{"formula": "α-quartz SiO2(0001) with 9.7 geminal silanols per nm²", "case": "etch step (*O)2Si(OH)2 + HCl(g) → (*O)SiCl(OH)2 + *OH (HCl breaking the Si-O back bond), 1.44 nm² cell", "xc": "transition-state theory on RPBE//r2SCAN+rVV10", "remark": "r2SCAN+rVV10 missed its lab check on barriers", "log10 of the rate per empty site in s⁻¹ for gas-phase reactant at 1 Torr crossing the barrier at 25 °C": -34.2, "log10 of the rate per empty site in s⁻¹ for gas-phase reactant at 1 Torr crossing the barrier at 250 °C": -18.6, "log10 of the rate per empty site in s⁻¹ for gas-phase reactant at 1 Torr crossing the barrier at 600 °C": -10.2}
{"formula": "β-Si3N4(0001) with 6.0 NH2 and 6.0 NH per nm²", "case": "reaction N-AlMe(OiPr)* + NH3 → N-Al(NH2)(OiPr)* + CH4 (co-reactant's ligand exchange; following N-H* + AlMe2(OiPr) → N-AlMe(OiPr)* + CH4; the grafted Al is bonded to one N and two NH2 of the surface), 1.50 nm² cell", "xc": "transition-state theory on HSE06-D3(BJ)//r2SCAN+rVV10", "remark": "r2SCAN+rVV10 missed its lab check on barriers; a lower path may exist", "base-10 logarithm of the per-site rate (s⁻¹, per free site) of barrier crossing from the gas at 1 Torr and 100 °C": -6.7, "base-10 logarithm of the per-site rate (s⁻¹, per free site) of barrier crossing from the gas at 1 Torr and 200 °C": -4.6, "base-10 logarithm of the per-site rate (s⁻¹, per free site) of barrier crossing from the gas at 1 Torr and 300 °C": -3.2, "base-10 logarithm of the per-site rate (s⁻¹, per free site) of barrier crossing from the gas at 1 Torr and 400 °C": -2.2, "log10 of the rate coefficient in s⁻¹ for crossing the barrier out of the adsorbed state at 100 °C": -1.3, "log10 of the rate coefficient in s⁻¹ for crossing the barrier out of the adsorbed state at 200 °C": 1.6}
{"formula": "(2×1) Si(100) with H on every dimer atom, one each", "case": "etch step (*Si)2(*SiH)SiCl + Cl2(g) → (*Si)2SiCl2 + *SiHCl (Cl2 breaking the Si-Si dimer bond), 1.18 nm² slab cell", "xc": "transition-state theory on HSE06-D3(BJ)//r2SCAN+rVV10 with a CCSD(T) cluster correction", "remark": "r2SCAN+rVV10 missed its lab check on barriers; a lower path may exist", "log10 of the rate per empty site in s⁻¹ for gas-phase reactant at 1 Torr crossing the barrier at 25 °C": -6.6, "log10 of the rate per empty site in s⁻¹ for gas-phase reactant at 1 Torr crossing the barrier at 250 °C": -2.6, "log10 of the rate per empty site in s⁻¹ for gas-phase reactant at 1 Torr crossing the barrier at 600 °C": -0.3, "log10 of the unimolecular rate constant in s⁻¹ at 25 °C, adsorbed state to transition state": -1.1, "log10 of the unimolecular rate constant in s⁻¹ at 250 °C, adsorbed state to transition state": 4.6, "log10 of the unimolecular rate constant in s⁻¹ at 600 °C, adsorbed state to transition state": 7.7}
{"formula": "otherwise H-covered Si(110)", "case": "reaction AsH3(g) → AsH2* + H* (dissociative adsorption; AsH2 goes to the Si atom and H to the Ge atom) at two bonded surface atoms (bare Si and bare Ge), 1.25 nm² cell", "xc": "transition-state theory on HSE06-D3(BJ)//r2SCAN+rVV10 with a ωB97M-V cluster correction", "remark": "r2SCAN+rVV10 missed its lab check on barriers", "base-10 logarithm of the per-site rate (s⁻¹, per free site) of barrier crossing from the gas at 1 Torr and 400 °C": 2.3, "base-10 logarithm of the per-site rate (s⁻¹, per free site) of barrier crossing from the gas at 1 Torr and 600 °C": 2.3, "base-10 logarithm of the per-site rate (s⁻¹, per free site) of barrier crossing from the gas at 1 Torr and 800 °C": 2.4, "base-10 logarithm of the per-site rate (s⁻¹, per free site) of barrier crossing from the gas at 1 Torr and 1000 °C": 2.5, "log10 of the rate coefficient in s⁻¹ for crossing the barrier out of the adsorbed state at 400 °C": 6.9, "log10 of the rate coefficient in s⁻¹ for crossing the barrier out of the adsorbed state at 600 °C": 8.3}